Calculated properties

At the PBEsol level, AgZn in Fd-3m, #227 shows a bulk modulus B0 of 110 GPa.
At the PBEsol level, InAlS2 in I4/mcm shows a softest optical mode frequency at q = 0 (negative if unstable) of 48.33 1/cm.
In the lab, CuInS2 (chalcopyrite) shows a band gap of 1.5 eV (direct, rounded value). At the r2SCAN+D3(BJ) level, CuInS2 in Pna21 shows a calculated bandgap energy of 0.45 eV.
At the WC level, an In8Sn3(110) slab in C2/m, #12 (4.3 Å film) (remark: doubtful) shows a DOS within ~0.2 eV of EF of 0.489 states/eV per atom.
At the GAM level, K at the Nb position (8-fold site) in Mn5Si3-type Nb5Si3 (1 in 20) shows a DOS within ~0.4 eV of EF of 0.709 states/eV per atom.
At the HSE06 level, a CsH4KPd(100) slab in I-4m2, #119 (12.1 Å film) shows a calculated direct band gap of 3.847 eV.
According to PET-OMat-S (machine-learned potential), the (100) surface of SrNiGa3 in I4mm (4.3 Å film) has a surface energy of 0.79 J m⁻².
According to PBEsol, a neutral Ca vacancy in Ca2Ru3O8 in C2/m (26-atom cell, from the pure elements) has a ΔEf of 6.08 eV.
At the r²SCAN level, a neutral Sb monovacancy in AuSb2Sn3 in I4/mmm, #139 (30-atom cell, from the pure elements) shows a ΔEf of 0.50 eV.
At the HSE06 level, vanadium at the Nb position (site 1 of 2) in CNb in P63/mmc, #194 (1 in 24) (remark: doubtful: it includes the strain energy of another functional's geometry) shows an energy of substitution of 0.84 eV.
According to r²SCAN, an Au4Bi3Sn2(010) slab in C2/m, #12 (8.4 Å film) has an average nearest-neighbor distance of 2.784 Å, a film thickness (nucleus to nucleus) of 6.797 Å and a minimum distance between any two atoms of 2.738 Å.
According to r²SCAN, a neutral In monovacancy (site 1 of 3) in BiIn5Mg2 in Pbam, #55 (32-atom cell, from the pure elements) has a ΔEf of 0.17 eV.
At the PBEsol+DMFT level, a FeIn2S4(101) slab in I-42m, #121 (9.9 Å film) shows a maximum long-time d-shell magnetic moment in the paramagnetic phase of 3.268 Bohr magnetons and a largest instantaneous d-shell magnetic moment of 3.354 Bohr magnetons.
At the PET-OMat-S (machine-learned potential) level, ordered Ta2Ge0.5Si0.5 in P4/mcc, #124 shows an isotropic shear modulus μ (Hill approximation) of 106.4 GPa, a polycrystalline Young's modulus (Hill) of 271.9 GPa, an elastic constant C11 of 319.7 GPa, an elastic constant C12 of 163.6 GPa, an elastic constant C13 of 131.1 GPa and an elastic constant C33 of 346.2 GPa.
At the PBEsol level, a neutral H interstitial in Ba2CuO4 in I4/mmm (35-atom cell) (remark: doubtful: the average over energy may be far from the value at the Fermi level itself, and can even change the other way) shows a DOS within ~0.4 eV of EF of 0.496 states/eV per atom.
At the HSE06 level, a neutral P-on-Ag antisite in Ca2AgZn2P3 in P63/mmc (48-atom cell, from the pure elements) (remark: doubtful: it includes the strain energy of another functional's geometry) shows a ΔEf of 1.29 eV.
At the B3PW91 level, RbNaZnS2 in C2/c shows a calculated bandgap energy of 3.80 eV.
At the PBEsol level, BaF6Mn in R-3m, #166 shows an average electron effective mass of 4.27 m₀.
At the LDA level, a neutral Ge monovacancy (site 5 of 7) in CGe7 in Imm2, #44 (32-atom cell, C-rich) (remark: doubtful: it includes the strain energy of another functional's geometry) shows a ΔEf of 2.82 eV.
At the r²SCAN level, Ag3Pt2Sc3 in P31m, #157 shows an a-axis lattice constant of 7.282 Å and a c lattice constant of 3.284 Å.
At the HSE06 level, ordered Cu4Si0.5Ge0.5 in P4/m, #83 shows a volume of 12.3 Å^3/atom.
At the MS0 level, a MoPtTiV(110) slab in F-43m, #216 (8.7 Å film) (remark: doubtful: it includes the strain energy of another functional's geometry) shows a surface energy of 2.53 J m⁻².
At the PBEsol level, a HfPdSi2(010) slab in Pmc21, #26 (20.9 Å film) shows an E_vac − EF of 3.39 eV.
At the r²SCAN level, a neutral Pd vacancy in PdGaO2 in P63/mmc (32-atom cell) shows an average outward movement of the atoms coordinating the defect site of 0.033 Å and a displacement d_max of the most displaced host atom of 0.047 Å.